Calculated properties

* CoRu₃(001) slab (Cmmm, no. 65): r²SCAN surface energy 2.86 J m⁻²
* LiIr₃(051) slab (Imm2, no. 44): r²SCAN surface energy 2.42 J m⁻²
* Rh3Tl2S2 (R-3m), (0001) surface: r2SCAN+rVV10 surface energy 0.78 J m⁻²
* Hg₃BeTe₄(102) slab (I-42m, no. 121): r2SCAN+rVV10 surface energy 0.31 J m⁻²
* Ru5Si3 (Pbam), (031) surface: r²SCAN surface energy 2.34 J m⁻²
* Tl₂SiSe₃(01-1) slab (P-1, no. 2): r²SCAN surface energy 0.10 J m⁻²
* Mg6Se5S (P31m), (0001) surface: r²SCAN surface energy 0.66 J m⁻²
* Bi₂SiSe₄(0001) slab (R3m, no. 160): r2SCAN+rVV10 surface energy 0.16 J m⁻²
* Mg₂ZnS₃(010) slab (Cc, no. 9): r²SCAN surface energy 0.60 J m⁻²
* Sc₂TiO₅(100) slab (Cmcm, no. 63): r²SCAN surface energy 0.96 J m⁻²
* Sc₆Ni₂Cd(110) slab (Immm, no. 71), NM calculation: r²SCAN surface energy 1.26 J m⁻²
* Ti₃AlO(010) slab (Cmcm, no. 63): r²SCAN surface energy 2.04 J m⁻²
* MgMnCl₄(0001) slab (R-3m, no. 166): r2SCAN+U+rVV10 surface energy 0.10 J m⁻²
* Sr₈PtN₄(01-15) slab (R-3m, no. 166): r2SCAN+rVV10 surface energy 0.66 J m⁻²
* CuNbO3 (R3c), (11-20) surface: r2SCAN+U surface energy 0.99 J m⁻²
* CaPr2 (I4/mmm), (105) surface: r²SCAN surface energy 0.76 J m⁻²
* Hf₂ZrSnN(001) slab (Cmcm, no. 63): r²SCAN surface energy 1.80 J m⁻²
* Ca3Al2Si3O12 (Ia-3d), (100) surface: r²SCAN (remark: may be polar) surface energy 1.83 J m⁻²
* Ta2Cr2C3 (C2/m), (31-1) surface: r²SCAN surface energy 1.95 J m⁻²
* NiIrSi (Pnma), (110) surface, no spin: r²SCAN surface energy 2.22 J m⁻²
* GeSeS (I212121), (110) surface: r²SCAN surface energy 0.42 J m⁻²
* MgZnGe2As4 (I-4), (211) surface: r2SCAN+rVV10 surface energy 0.87 J m⁻²
* Hf₇TiO₁₆(001) slab (P1, no. 1): r²SCAN surface energy 1.51 J m⁻²
* Mn₂Pd₅Zn(100) slab (Cmmm, no. 65): r²SCAN surface energy 1.61 J m⁻²
* VSbO₅(11-1) slab (C2/c, no. 15): r2SCAN+rVV10 (remark: may be polar) surface energy 1.08 J m⁻²
* Ca₂HfO₄(100) slab (P4₂/ncm, no. 138): r²SCAN (remark: may be polar) surface energy 2.56 J m⁻²
* Hg2ReO5 (P-1), (11-1) surface: r2SCAN+rVV10 surface energy 0.29 J m⁻²
* La₂GeS(100) slab (I4₁/amd, no. 141): r²SCAN surface energy 0.66 J m⁻²
* SrMgBi₂(118) slab (I4/mmm, no. 139): r²SCAN surface energy 0.54 J m⁻²
* Pd₃Te₈(01-12) slab (R-3, no. 148): r²SCAN surface energy 0.32 J m⁻²
* YNi₃Si₂(211) slab (Imma, no. 74), NM calculation: r²SCAN surface energy 1.72 J m⁻²
* Sr₃CaO₄(210) slab (Pm-3m, no. 221): r²SCAN surface energy 0.98 J m⁻²